Calculations on MgSn2O5 (Cmcm) (temperature: 300, carriers: electrons, doping: 19) with AMSET in r2SCAN with spin-orbit coupling yield a mobility of electrons at 300 K by AMSET of 170 cm²/(V s), a Seebeck coefficient with 10¹⁹ electrons per cm³ at 300 K by AMSET of -131 μV/K and a peak power factor with electrons at 300 K by AMSET of 3.4 μW/(cm K²).